Computed values

crystal	space group	system	functional	remark	A_iso(¹⁷⁷Hf) [MHz]	¹⁷⁷Hf dipolar HFC A_dip (A∥ = A_iso + 2A_dip) [MHz]
monoclinic hafnia	P2₁/c, no. 14	strontium substituting for hafnium neighboring the copper interstitial, charge +2, spin 1/2, about C1 symmetry, nucleus: Hf with 7 O at 2.02 to 2.29 Å, 3.93 Å from the atom with the most spin	HSE06 hybrid DFT	the isotropic part lacks core polarization	6.78	3.05